Computed values

According to hybrid DFT (HSE06), Pd9Al2Sn [P-3m1] (remark: doubtful: the cell and its end members may not have kept one structure) has an enthalpy of mixing ΔH_mix from the Pm-3m end members Pd3Sn and Pd3Al of 9.995 meV atom⁻¹.
According to WC, Pd9AlSn2 [P-3m1] (remark: doubtful: it includes the strain energy of another functional's geometry) has an enthalpy of mixing ΔH_mix from the Pm-3m end members Pd3Sn and Pd3Al of 15.28 meV atom⁻¹.